RuCuAg2 (space group I-4m2, tetragonal) by PET-OMat-S (machine-learned potential) → isotropic shear modulus μ (Hill approximation) 32.52 GPa, isotropic Young's modulus in the Voigt–Reuss–Hill (VRH) scheme 90.06 GPa, ν_H 0.385, polycrystalline longitudinal sound velocity 4.121 km s⁻¹, transverse acoustic velocity v_T in polycrystalline form 1.783 km s⁻¹, Debye temperature from elastic constants 240.8 K
Ni2ZrLa (space group Amm2, orthorhombic) by MACE-MPA-0 (machine-learned potential) → isotropic shear modulus μ (Hill approximation) 23.17 GPa, isotropic Young's modulus in the Voigt–Reuss–Hill (VRH) scheme 62.47 GPa, ν_H 0.348, polycrystalline longitudinal sound velocity 3.682 km s⁻¹, transverse acoustic velocity v_T in polycrystalline form 1.778 km s⁻¹, Debye temperature from elastic constants 220.4 K
InAg2Pt (space group I-4m2, tetragonal) by SevenNet-0 (machine-learned potential) (remark: doubtful: it relaxed to a cell whose proportions differ from the given one's by over 8%) → isotropic shear modulus μ (Hill approximation) 21.94 GPa, isotropic Young's modulus in the Voigt–Reuss–Hill (VRH) scheme 61.95 GPa, single-crystal elastic constant C11 138.6 GPa, single-crystal elastic constant C12 94.72 GPa, single-crystal elastic constant C13 112.8 GPa, single-crystal elastic constant C33 140.5 GPa
PbSn2Si5 (space group Cm, monoclinic) by MACE-MPA-0 (machine-learned potential) → isotropic shear modulus μ (Hill approximation) 22.82 GPa, isotropic Young's modulus in the Voigt–Reuss–Hill (VRH) scheme 60.77 GPa, max. Γ phonon freq. (computed cell) 399.2 cm-1, enthalpy of mixing ΔH_mix from the Cm end members Sn3Si5 and Pb3Si5 3.059 meV per atom, ν_H 0.332, polycrystalline longitudinal sound velocity 4.403 km s⁻¹
WPO4 (space group Amm2, orthorhombic) by PET-OMAD-S (machine-learned potential) → isotropic shear modulus μ (Hill approximation) 45.23 GPa, isotropic Young's modulus in the Voigt–Reuss–Hill (VRH) scheme 121.9 GPa, max. Γ phonon freq. (computed cell) 1008 cm-1, ν_H 0.347, polycrystalline longitudinal sound velocity 6.250 km s⁻¹, transverse acoustic velocity v_T in polycrystalline form 3.024 km s⁻¹
Ni2ScP2 (space group P-3m1, trigonal) by PET-OMAD-S (machine-learned potential) → isotropic shear modulus μ (Hill approximation) 59.55 GPa, isotropic Young's modulus in the Voigt–Reuss–Hill (VRH) scheme 155.9 GPa, single-crystal elastic constant C11 223.2 GPa, single-crystal elastic constant C12 99.53 GPa, single-crystal elastic constant C13 89.40 GPa, single-crystal elastic constant C33 219.0 GPa
Hg3SSe2 (space group I-4m2, tetragonal) by Stillinger-Weber (force field) → isotropic shear modulus μ (Hill approximation) 20.38 GPa, isotropic Young's modulus in the Voigt–Reuss–Hill (VRH) scheme 54.59 GPa, single-crystal elastic constant C11 86.47 GPa, single-crystal elastic constant C12 37.09 GPa, single-crystal elastic constant C13 46.37 GPa, single-crystal elastic constant C33 76.79 GPa
Ca2SrBaO2S2 (space group P3m1, trigonal) by PBEsol → isotropic shear modulus μ (Hill approximation) 21.06 GPa, isotropic Young's modulus in the Voigt–Reuss–Hill (VRH) scheme 56.02 GPa, single-crystal elastic constant C11 80.36 GPa, single-crystal elastic constant C12 40.06 GPa, single-crystal elastic constant C13 43.84 GPa